Computed values

Calculations on a carbon–carbon defect pair (C(N)–C(N)) in hexagonal boron nitride (at the measured lattice, charge -1, spin 1/2, about C2v symmetry, nucleus: B with 2 N at 1.45 to 1.46 Å and 1 C at 1.50 Å, 1.5 Å from the atom with the most spin, mean of 2 alike) with HSE06 (remark: in a test radical the isotropic part was over 25% off the all-electron value) yield a principal ¹¹B hyperfine value (smallest in size) of -2.38 MHz, a principal ¹¹B hyperfine value (middle in size) of -9.92 MHz, a principal ¹¹B hyperfine value (largest in size) of -12.9 MHz and a core-polarization part of the isotropic ¹¹B hyperfine coupling of -4.02 MHz.